amorphous Al2O3 with 7.2 OH per nm², Ru atom (in a molecule with no bond to the surface; bonded to 10 C) of intact adsorbed RuCp2, coverage 0.90 per nm² by HSE06 ΔSCF on r²SCAN+rVV10 geometries (remark: not checked against measurements; one small patch, and a learned potential made the glass; the surface is metastable, as it has a lower form; less sure for a transition metal in a compound) → core-level Ru 3d5/2 binding-energy shift (relative to Ru bonded to 10 C in gaseous RuCp2) -0.52 eV
bare RuAl(110), surface Ru atom (bonded to H, 6 Al and 4 Ru; level with the adsorbate-free surface's top heavy atom) beside intact adsorbed (2,4-dimethylpentadienyl)(ethylcyclopentadienyl)ruthenium, coverage 1.00 per nm² by PBEsol ΔSCF on r²SCAN+rVV10 geometries (remark: its lab check passed, but had no case like this; partly dissociated, with a bond stretched by over 18%) → XPS chemical shift of Ru 3d5/2 from the substrate component -0.18 eV